Simulation summary

r²SCAN+U+rVV10 gives Cs$_{4}$FeO$_{3}$ in P$\bar{1}$ a linear pressure coefficient of E$_{g}$ of 164 meV/GPa, a calculated bandgap volume deformation potential α$_{V}$ of -4.81 eV, a calculated direct-gap volume deformation potential a$_{V}$ of -4.81 eV, a volume scaling exponent of the magnetic moment of 0.11 and a bulk modulus B of 29.3 GPa.
r²SCAN predicts that Cs2Zr(PO4)2 in P-3m1 has a linear pressure coefficient of E$_{g}$ of 55.1 meV/GPa, a calculated bandgap volume deformation potential α$_{V}$ of -2.80 eV, a calculated direct-gap volume deformation potential a$_{V}$ of -2.82 eV and a bulk modulus B of 50.8 GPa.
r²SCAN predicts that defect chalcopyrite MnGa$_{2}$S$_{4}$ has a linear pressure coefficient of E$_{g}$ of -17.3 meV/GPa, a calculated bandgap volume deformation potential α$_{V}$ of 0.77 eV, a volume scaling exponent of the magnetic moment of 0.05 and a bulk modulus B of 44.3 GPa.
r²SCAN gives RuBiSb in P2$_{1}$/c a linear pressure coefficient of E$_{g}$ of 0.9 meV/GPa, a calculated bandgap volume deformation potential α$_{V}$ of -0.10 eV, a calculated direct-gap volume deformation potential a$_{V}$ of -0.48 eV and a bulk modulus B of 111 GPa.
r²SCAN+U gives Mo$_{2}$P$_{4}$O$_{15}$ in P2$_{1}$ a linear pressure coefficient of E$_{g}$ of -16.4 meV/GPa, a calculated bandgap volume deformation potential α$_{V}$ of 0.63 eV, a calculated direct-gap volume deformation potential a$_{V}$ of 0.66 eV, a volume scaling exponent of the magnetic moment of 0.05 and a bulk modulus B of 38.4 GPa.
r²SCAN gives Y3BiO3 in C2/m a linear pressure coefficient of E$_{g}$ of 15.7 meV/GPa, a calculated bandgap volume deformation potential α$_{V}$ of -1.60 eV and a bulk modulus B of 102 GPa.
r²SCAN+U gives Ni$_{2}$MnSnO$_{6}$ in R3 a linear pressure coefficient of E$_{g}$ of 14.1 meV/GPa, a calculated bandgap volume deformation potential α$_{V}$ of -2.92 eV, a calculated direct-gap volume deformation potential a$_{V}$ of -3.25 eV, a volume scaling exponent of the magnetic moment of 0.40 and a bulk modulus B of 206 GPa.
r²SCAN+rVV10 gives LaAgSn$_{2}$Se$_{4}$ in P2/m a linear pressure coefficient of E$_{g}$ of -15.2 meV/GPa, a calculated bandgap volume deformation potential α$_{V}$ of 0.86 eV and a bulk modulus B of 57.0 GPa.
r²SCAN gives Ba$_{2}$SrSeO$_{6}$ in Fm$\bar{3}$m a linear pressure coefficient of E$_{g}$ of 73.9 meV/GPa, a calculated bandgap volume deformation potential α$_{V}$ of -8.62 eV, a calculated direct-gap volume deformation potential a$_{V}$ of -8.62 eV and a bulk modulus B of 117 GPa.
r²SCAN gives SrCuSF in P4/nmm a linear pressure coefficient of E$_{g}$ of 73.8 meV/GPa, a calculated bandgap volume deformation potential α$_{V}$ of -5.47 eV, a calculated direct-gap volume deformation potential a$_{V}$ of -5.47 eV and a bulk modulus B of 74.1 GPa.
r²SCAN+rVV10 predicts that SrAsS$_{3}$ in P2$_{1}$/c has a linear pressure coefficient of E$_{g}$ of -18.0 meV/GPa, a calculated bandgap volume deformation potential α$_{V}$ of 0.60 eV, a calculated direct-gap volume deformation potential a$_{V}$ of -0.11 eV and a bulk modulus B of 33.1 GPa.
r²SCAN predicts that CuInAl$_{4}$S$_{8}$ in R3m has a linear pressure coefficient of E$_{g}$ of 10.2 meV/GPa, a calculated bandgap volume deformation potential α$_{V}$ of -0.94 eV, a calculated direct-gap volume deformation potential a$_{V}$ of -0.90 eV and a bulk modulus B of 91.8 GPa.
r²SCAN+U predicts that Mg$_{2}$MnTeO$_{6}$ in R3 has a linear pressure coefficient of E$_{g}$ of 0.3 meV/GPa, a calculated bandgap volume deformation potential α$_{V}$ of -0.04 eV, a calculated direct-gap volume deformation potential a$_{V}$ of -0.04 eV, a volume scaling exponent of the magnetic moment of 0.04 and a bulk modulus B of 149 GPa.
r²SCAN+U predicts that BaZnMoF$_{7}$ in P2$_{1}$/c has a linear pressure coefficient of E$_{g}$ of 51.6 meV/GPa, a calculated bandgap volume deformation potential α$_{V}$ of -3.03 eV, a calculated direct-gap volume deformation potential a$_{V}$ of -3.22 eV, a volume scaling exponent of the magnetic moment of 0.02 and a bulk modulus B of 58.6 GPa.
r²SCAN gives BaBeSiO4 in Cm a linear pressure coefficient of E$_{g}$ of 59.2 meV/GPa, a calculated bandgap volume deformation potential α$_{V}$ of -5.47 eV, a calculated direct-gap volume deformation potential a$_{V}$ of -5.29 eV and a bulk modulus B of 92.4 GPa.
r²SCAN gives Zr$_{2}$Ir$_{2}$BiSb in Pm a linear pressure coefficient of E$_{g}$ of 54.8 meV/GPa, a calculated bandgap volume deformation potential α$_{V}$ of -8.42 eV, a calculated direct-gap volume deformation potential a$_{V}$ of -8.42 eV and a bulk modulus B of 154 GPa.